DFT results

At the r2SCAN+rVV10 level, α-palladium(II) chloride (space group Pnnm) shows an EFG Vzz (Cl) of -19.2 ×10²¹ V/m², a Cl-site field-gradient asymmetry parameter of 0.24, a magnitude of e²qQ/h at the Cl site of 37.9 MHz and a frequency of the uppermost Cl NQR line of 19.1 MHz. At the r²SCAN level, Hf3SnCN (space group P-3m1) shows an EFG Vzz (Sn) of -26.6 ×10²¹ V/m², a Sn-site field-gradient asymmetry parameter of 0.00, an EFG Vzz (C) of 0.49 ×10²¹ V/m², a C-site field-gradient asymmetry parameter of 0.00, an EFG Vzz (N) of -0.62 ×10²¹ V/m² and a N-site field-gradient asymmetry parameter of 0.00. According to r²SCAN, tetragonal Ba122 (space group I4/mmm) has an EFG Vzz (Ba) of -5.89 ×10²¹ V/m², a Ba-site field-gradient asymmetry parameter of 0.35, a magnitude of e²qQ/h at the Ba site of 33.6 MHz, a frequency of the uppermost Ba NQR line of 17.1 MHz, an EFG Vzz (Fe) of -2.51 ×10²¹ V/m² and a Fe-site field-gradient asymmetry parameter of 0.77. At the r²SCAN level, tetragonal Hf3TiFe4 (space group P4/mmm) shows an EFG Vzz (Ti) of 0.53 ×10²¹ V/m², a Ti-site field-gradient asymmetry parameter of 0.00, a magnitude of e²qQ/h at the Ti site of 3.19 MHz and a frequency of the uppermost Ti NQR line of 0.683 MHz. According to r²SCAN, tetragonal Li2NiAl8 (space group P4/mmm) has an EFG Vzz (Li) of 0.03 ×10²¹ V/m², an EFG Vzz (Ni) of 1.14 ×10²¹ V/m², a Ni-site field-gradient asymmetry parameter of 0.00, a magnitude of e²qQ/h at the Ni site of 4.46 MHz and a frequency of the uppermost Ni NQR line of 2.23 MHz. At the r²SCAN level, Pd2AgSe (space group Cmcm) shows an EFG Vzz (Ag) of -2.77 ×10²¹ V/m², an Ag-site field-gradient asymmetry parameter of 0.90, an EFG Vzz (Se) of 0.91 ×10²¹ V/m² and a Se-site field-gradient asymmetry parameter of 0.71. At the r²SCAN level, orthorhombic V6WRh (space group Cmmm) shows an EFG Vzz (W) of 19.8 ×10²¹ V/m², a W-site field-gradient asymmetry parameter of 0.08, an EFG Vzz (Rh) of -1.47 ×10²¹ V/m² and a Rh-site field-gradient asymmetry parameter of 0.06. At the r²SCAN level, monoclinic Sc6P2Se3S (space group C2/m) shows an EFG Vzz (P) of 0.10 ×10²¹ V/m², a P-site field-gradient asymmetry parameter of 0.23, an EFG Vzz (S) of -0.27 ×10²¹ V/m², a S-site field-gradient asymmetry parameter of 0.98, a magnitude of e²qQ/h at the S site of 0.461 MHz and a frequency of the uppermost S NQR line of 0.264 MHz. At the r²SCAN level, monoclinic V3NiC (space group P2_1/m) shows an EFG Vzz (Ni) of -2.49 ×10²¹ V/m², a Ni-site field-gradient asymmetry parameter of 0.07, a magnitude of e²qQ/h at the Ni site of 9.75 MHz, a frequency of the uppermost Ni NQR line of 4.88 MHz, an EFG Vzz (C) of 0.30 ×10²¹ V/m² and a C-site field-gradient asymmetry parameter of 0.16. At the r²SCAN level, orthorhombic Na2CdRhF8 (space group Cmmm) shows an EFG Vzz (Rh) of -21.4 ×10²¹ V/m² and a Rh-site field-gradient asymmetry parameter of 0.18. At the r2SCAN+rVV10 level, monoclinic NpIBr6 (space group C2/m) shows an EFG Vzz (I) of 176 ×10²¹ V/m², an I-site field-gradient asymmetry parameter of 0.02, a magnitude of e²qQ/h at the I site of 2925 MHz and a frequency of the uppermost I NQR line of 877 MHz. At the r²SCAN level, monoclinic CaSi7N10 (space group Pc) shows an EFG Vzz (Ca) of -2.92 ×10²¹ V/m², a Ca-site field-gradient asymmetry parameter of 0.57, a magnitude of e²qQ/h at the Ca site of 2.88 MHz and a frequency of the uppermost Ca NQR line of 0.595 MHz. At the r2SCAN+U level, Mg2NiO3 (space group Immm) shows an EFG Vzz (Mg) of -0.054 ×10²¹ V/m², a Mg-site field-gradient asymmetry parameter of 0.95, a magnitude of e²qQ/h at the Mg site of 0.257 MHz, a frequency of the uppermost Mg NQR line of 0.069 MHz, an EFG Vzz (Ni) of 0.191 ×10²¹ V/m² and a Ni-site field-gradient asymmetry parameter of 0.74. According to r²SCAN, BaRh5As2 (space group Immm) has an EFG Vzz (Ba) of 4.76 ×10²¹ V/m², a Ba-site field-gradient asymmetry parameter of 0.07, a magnitude of e²qQ/h at the Ba site of 27.2 MHz, a frequency of the uppermost Ba NQR line of 13.6 MHz, an EFG Vzz (As) of 9.71 ×10²¹ V/m² and an As-site field-gradient asymmetry parameter of 0.24. According to r²SCAN, tetragonal BaAuZn2Ga (space group I4mm) has an EFG Vzz (Ba) of 2.43 ×10²¹ V/m², a Ba-site field-gradient asymmetry parameter of 0.00, a magnitude of e²qQ/h at the Ba site of 13.9 MHz, a frequency of the uppermost Ba NQR line of 6.94 MHz, an EFG Vzz (Zn) of -2.72 ×10²¹ V/m² and a Zn-site field-gradient asymmetry parameter of 0.64. According to r2SCAN+rVV10, orthorhombic AgBiNiTe3 (space group Pnma) has an EFG Vzz (Ag) of 6.88 ×10²¹ V/m², an Ag-site field-gradient asymmetry parameter of 0.05, an EFG Vzz (Bi) of 13.6 ×10²¹ V/m², a Bi-site field-gradient asymmetry parameter of 0.86, a magnitude of e²qQ/h at the Bi site of 138 MHz and a frequency of the uppermost Bi NQR line of 21.6 MHz.